r2SCAN+rVV10 gives the reaction Ru(EtCp)2 → C14H17Ru* + H* (by C-H scission; Ru(EtCp)2 = bis(ethylcyclopentadienyl)ruthenium) at a full inhibitor layer of butanal (bound by butanal → C4H7O* + ½ H2; 6.1 per nm²), less one molecule per cell, on clean cobalt (0001) surface (in-plane cell area 1.47 nm²) (remark: the reference layer relaxed to a lower form) a net Bader charge of the reacting Co atom at the TS of 0.17 e, a net Bader charge of the reacting C atom at the TS of -0.17 e and a net Bader charge of the reacting H atom at the TS of -0.18 e.